First-principles data

[r²SCAN] monoclinic Ba5Ni2 intermetallic in C2/c: unscreened plasma frequency = 1.38 eV, RMS Fermi velocity = 1.95 ×10⁵ m/s, product of electrical resistivity ρ and carrier mean free path λ = 56.0 ×10⁻¹⁶ Ω m², plasma frequency along the direction where it is lowest = 1.21 eV, largest principal plasma frequency = 1.46 eV, best-axis ρλ = 50.4 ×10⁻¹⁶ Ω m²
[r²SCAN] monoclinic Ca3Pt2Sn4 intermetallic in C2/m: closest Pt–Sn contact distance = 2.60 angstrom, closest Ca–Pt contact distance = 3.12 angstrom, closest Ca–Sn contact distance = 3.26 angstrom
[r²SCAN] ZrAlSb2 in Amm2: Fermi-level DOS including spin-orbit effects = 0.28 per eV per atom
[r²SCAN] La4Ge2C in Cmce: atomic volume = 29 Å³/atom
[r²SCAN] orthorhombic Ca3ZnAl4 intermetallic in Pmmn: average atomic basin volume of calcium from Bader analysis = 16.3 Å³, average atomic basin volume of zinc from Bader analysis = 28.9 Å³, average atomic basin volume of aluminum from Bader analysis = 29.9 Å³
[r²SCAN] Ca2NiIr3As4 in P-4m2: closest Ir–As contact distance = 2.44 angstrom, closest Ni–As contact distance = 2.48 angstrom, closest Ca–As contact distance = 3.22 angstrom
[r2SCAN+U] triclinic Ca7 Cr1 Mn7 O21 Sr1 in P1: magnetisation μ0M = 0.55 T, spin polarization at the Fermi level = 100 %
[r²SCAN] orthorhombic Y6AgAl2 intermetallic in Immm: compression modulus = 52 GPa
[r2SCAN+U] V2O3F2 in P-1: stiffness coefficient c45 = 1.8 GPa, stiffness coefficient c46 = -9.9 GPa, stiffness coefficient c56 = 6.4 GPa
[r2SCAN+rVV10] monoclinic cesium rubidium thallium chloride (CsRb2Tl3Cl6) in C2/m: Cs 5p electron count per atom (filled states) = 6.0, DOS-weighted average of E − E_VBM over occupied Cs 5p states = -6.80 eV, Rb 4p electron count per atom (filled states) = 6.0, DOS-weighted average of E − E_VBM over occupied Rb 4p states = -9.27 eV, Tl 6s electron count per atom (filled states) = 1.9, DOS-weighted average of E − E_VBM over occupied Tl 6s states = -3.07 eV
[r²SCAN] cubic manganese ruthenium silicide (Mn2RuSi) in F-43m: average Bader charge of Mn = 0.50 e, average Bader charge of Ru = -0.94 e, average Bader charge of Si = -0.07 e
[r2SCAN+rVV10] monoclinic C10H18CdN4O8 in C2/m: stiffness coefficient c46 = -0.2 GPa
[r²SCAN] orthorhombic protactinium chromium boride (PaCr2B6) in Immm: B 2p electron count per atom (filled states) = 2.4, occupied B 2p band center relative to the Fermi level = -5.30 eV
[r2SCAN+rVV10] Li2In2GeSe6 in Cc: formation energy relative to the convex hull = 5 meV atom⁻¹, atomisation energy per atom = 3.44 eV atom⁻¹, mass density = 4.63 g cm⁻³ [lab value: density = 4.642 g/cm³ (monoclinic, X-ray density)]
[r²SCAN] tetragonal Ca2Au7Ga intermetallic in P-4m2: Fermi-level DOS projected onto Ca 3d orbitals (per eV per Ca atom) = 0.23, Fermi-level DOS projected onto Au 5d orbitals (per eV per Au atom) = 0.063, Fermi-level DOS projected onto Ga 4s orbitals (per eV per Ga atom) = 0.087, Fermi-level DOS projected onto Ga 4p orbitals (per eV per Ga atom) = 0.49
[r2SCAN+U] monoclinic Ca1 Co2 O8 P2 in C2/c: compression modulus = 90 GPa